DFT results

| Formula | Symmetry | Theory | Remark | Result |
|---|---|---|---|---|
| Mn3BaS4 | P2_1/m, No. 11 | r2SCAN | - | maximum local magnetic moment 4.30 Bohr magnetons; net magnetization 0.00 T; energy of the lowest non-ferromagnetic order relative to the ferromagnetic state -120 meV per magnetic atom |
| WTiS4 | P2, No. 3 | r2SCAN+rVV10 | the magnetic order is undecided | maximum local magnetic moment 0.14 Bohr magnetons; net magnetization 0.00 T; spin polarization ratio at the Fermi energy (absolute value) 23 % |
| KU2O6 | P4mm | r2SCAN+U | - | maximum local magnetic moment 0.92 Bohr magnetons; net magnetization 0.00 T; energy of the lowest non-ferromagnetic order relative to the ferromagnetic state -11.7 meV per magnetic atom |
| Al3MnTh2 | P6_3/mmc, No. 194 | r2SCAN | - | maximum local magnetic moment 3.77 Bohr magnetons; net magnetization 0.33 T; spin polarization ratio at the Fermi energy (absolute value) 0.00 %; energy of the lowest non-ferromagnetic order relative to the ferromagnetic state 35 meV per magnetic atom |
| MnCa2BaPHF4 | R3m, No. 160 | r2SCAN | - | maximum local magnetic moment 3.22 Bohr magnetons; net magnetization 0.00 T; energy of the lowest non-ferromagnetic order relative to the ferromagnetic state -226 meV per magnetic atom |
| Zn3Mn2V5 | P4/mmm, No. 123 | r2SCAN | the magnetic order is undecided | maximum local magnetic moment 2.39 Bohr magnetons; net magnetization 0.02 T; spin polarization ratio at the Fermi energy (absolute value) 2 % |
| NbTi | Pm-3m, No. 221 | r2SCAN | - | maximum local magnetic moment 0.92 Bohr magnetons; net magnetization 0.00 T; spin polarization ratio at the Fermi energy (absolute value) 0.00 %; energy of the lowest non-ferromagnetic order relative to the ferromagnetic state -38.4 meV per magnetic atom |
| Co2AgO4 | C2/m, No. 12 | HSE06 | the magnetic order is undecided | maximum local magnetic moment 0.58 Bohr magnetons; net magnetization 0.17 T; energy of the lowest non-ferromagnetic order relative to the ferromagnetic state 0.0 meV per magnetic atom |